Compound & Space group & Functional & Result \\
\hline
pyrite-type NiSe2 & Pa-3 & r²SCAN shifted to the HSE06 gap & direct absorption at 589 nm 25 per μm; efficiency of an ideal solar cell 0.5 μm thick by direct absorption 30.0 % \\
tetragonal ScTi$_{2}$Ni$_{9}$ & P4/mmm, no. 123 & r2SCAN & interband ε2 (0.5 eV) 7.5; interband ε2 (0.75 eV) 14; interband ε2 (1 eV) 23; interband ε2 (1.25 eV) 39; interband ε2 (1.5 eV) 43; interband ε2 (2 eV) 48 \\